Simulation summary

1. SiO2(101) (α-cristobalite, 4.9 single silanols/nm²), band of the Si-O stretch of OH bonded to Si (mixed with the motion of the slab's own bonds; bend of OH bonded to Si; the higher in wavenumber of 2 such; 6 modes per cell) at the reacting site after the step Zr-O-H* + HfCl4 → Zr-O-HfCl3* + HCl (earlier: ZrCl4 binds at O-H and loses Cl as HCl, then H2O replaces the grafted group's Cl with OH, releasing HCl (three times)), computational cell 1.6 nm² in area: DFT-PBEsol (remark: such values missed their lab check in r2SCAN+rVV10; the product may have lower forms) intensity-weighted ⟨ν̃_harm⟩ 961 cm-1